Computed values

HSE12 gives RbLi2Sb [Fm-3m] an electron effective mass of 0.40 m_0.
DFT (LDA) predicts that InSnGaF6 [P3] has an electron effective mass of 0.60 m_0.
TASK predicts that LuTaN2O [Fmm2] has an electron effective mass of 0.51 m_0.
DFT-r2SCAN gives Rb4AgH5 [R-3m] an electron effective mass of 0.52 m_0.
r²SCAN+D3(BJ)-ATM gives SrMgSe4 [I222] an electron effective mass of 0.38 m_0.
r²SCAN+D3(BJ) predicts that Cs2TeO4 [I4/mmm] has an electron effective mass of 0.72 m_0.
rVV10 predicts that Bi3SbS4Te2 [Cm] has an electron effective mass of 0.31 m_0.
DFT-HSE06 predicts that AgCdIrH6 [F-43m] has an electron effective mass of 0.58 m_0.
HSE06+D3(BJ) predicts that Hf2Sn3S4Se6 [P3m1] has an electron effective mass of 0.45 m_0.
DFT-PBEsol gives MgSi2O5 [Cmcm] an electron effective mass of 0.46 m_0.
DFT-r2SCAN gives Na3Ba2CaP2Bi [Amm2] an electron effective mass of 0.41 m_0.
DFT (LDA) predicts that Mg3BeN2O [P4/mmm] has an electron effective mass of 0.26 m_0.
HISS predicts that Rb4Au2HCl [P2/m] has an electron effective mass of 0.49 m_0.
DFT-HSE06 predicts that KMg2Cd2Sb3 [R-3m] has an electron effective mass of 0.13 m_0.
DFT-r2SCAN predicts that SrPbO3 [I4/mcm] has an electron effective mass of 0.24 m_0.
r²SCAN+SOC gives YNaSSe [Cmmm] an electron effective mass of 0.47 m_0.
N12 gives BiPS2I2 [Pm] an electron effective mass of 0.32 m_0.
vdW-DF2 gives Ca3BiBrCl2 [P4/mmm] an electron effective mass of 0.43 m_0.
DFT-r2SCAN gives Ca2LiO2Br [R-3m] an electron effective mass of 0.54 m_0.
DFT-PBEsol gives LuSc2In2N5 [Imm2] (remark: doubtful) an electron effective mass of 0.81 m_0.
DFT-r2SCAN gives MgGeAsP [I212121] an electron effective mass of 0.40 m_0.
DFT-r2SCAN predicts that Ti3Mn3IrRh2Sn3 [Imm2] (remark: doubtful: the gap is so narrow that the bands may be inverted) has an electron effective mass of 1.89 m_0.
DFT-r2SCAN gives Rb2K2BeAs2 [R-3m] an electron effective mass of 0.29 m_0.
DFT-HSE06 predicts that Cu2ScInS3Te [P1] has an electron effective mass of 0.32 m_0.